Simulation summary

## CaLaCrTiO6 (Pc, no. 7)
r2SCAN+U results
Cr rms displacement from equilibrium along a, ⟨u_a²⟩^(1/2), at 298 K: 0.053 Å
u_rms(Cr) along b at 298 K: 0.053 Å
Cr c-axis RMS displacement at 298 K: 0.053 Å
Ti rms displacement from equilibrium along a, ⟨u_a²⟩^(1/2), at 298 K: 0.058 Å
u_rms(Ti) along b at 298 K: 0.059 Å
Ti c-axis RMS displacement at 298 K: 0.058 Å

## TbCuB5O10 (Ibam)
r2SCAN meta-GGA results
B rms displacement from equilibrium along a, ⟨u_a²⟩^(1/2), at 298 K: 0.085 Å
u_rms(B) along b at 298 K: 0.070 Å
B c-axis RMS displacement at 298 K: 0.063 Å
O rms displacement from equilibrium along a, ⟨u_a²⟩^(1/2), at 298 K: 0.109 Å
u_rms(O) along b at 298 K: 0.081 Å
O c-axis RMS displacement at 298 K: 0.071 Å

## AgCrSnSe2S2 (Imm2, no. 44)
r2SCAN meta-GGA results
Ag rms displacement from equilibrium along a, ⟨u_a²⟩^(1/2), at 298 K: 0.140 Å
u_rms(Ag) along b at 298 K: 0.118 Å
Ag c-axis RMS displacement at 298 K: 0.129 Å
Cr rms displacement from equilibrium along a, ⟨u_a²⟩^(1/2), at 298 K: 0.085 Å
u_rms(Cr) along b at 298 K: 0.087 Å
Cr c-axis RMS displacement at 298 K: 0.086 Å

## KPdZrF7 (Pnna, no. 52)
r2SCAN meta-GGA results
Zr rms displacement from equilibrium along a, ⟨u_a²⟩^(1/2), at 298 K: 0.081 Å
u_rms(Zr) along b at 298 K: 0.094 Å
Zr c-axis RMS displacement at 298 K: 0.092 Å
F rms displacement from equilibrium along a, ⟨u_a²⟩^(1/2), at 298 K: 0.121 Å
u_rms(F) along b at 298 K: 0.162 Å
F c-axis RMS displacement at 298 K: 0.131 Å